Calculated properties

Task: estimate the transition-state theory on ωB97M-V//r²SCAN+rVV10 result for the reaction O-H* + SiHCl3 → O-SiHCl2* + HCl on amorphous SiO2 with 4.1 OH per nm² (1.45 nm² cell, gas at 10 Pa) (remark: r2SCAN+rVV10 missed its lab check on sticking probabilities; one patch of a glass that a learned potential made; the adsorbed and transition states count from slightly different forms of the surface; the reference surface relaxed to a lower form; the slab has a lower form).
Answer: Arrhenius activation energy of the reaction from the adsorbed state at 250 °C 0.79 eV and log10(k/s⁻¹) from the adsorbed state at 250 °C 2.6

Q: What does r²SCAN+rVV10 give for an N atom (bonded to 2 H and C, and to Zn of the surface; donating 2 H bonds to O) of intact adsorbed aniline on hydroxylated wurtzite ZnO(0001), with 5.6 bridging OH per nm² (coverage 0.92 per nm²) (remark: the slab has an unscreened polarization field; a bond of the surface opens)?
A: The interatomic distance between bonded N and H atoms is 1.03 Å, the interatomic distance between bonded N and C atoms is 1.39 Å, the nitrogen–zinc bond distance to the surface is 2.17 Å, the minimum hydrogen–acceptor distance in hydrogen bonds donated to oxygen is 1.93 Å and the height relative to the topmost heavy atom of the surface before adsorption is 0.6 Å.